| compound | space group | case | method | remark | result | lab value |
|---|---|---|---|---|---|---|
| Li<sub>2</sub>BiNbO<sub>6</sub> | R-3 | (0001)-plane biaxial strain: +1%, cell clamped out of plane | PET-MAD-S 1.6 (machine-learned potential) | - | ΔE vs. the undeformed cell 1.998 meV atom⁻¹; half-trace of the in-plane stress tensor (compression negative) 2.823 GPa | - |
| thenardite (Na2SO4) | Fddd | - | DFT (r2SCAN) | doubtful: it includes the strain energy of another functional's geometry | E<sub>f</sub> -2.01 eV atom⁻¹ | formation enthalpy -1384.5 kJ/mol (298 K) |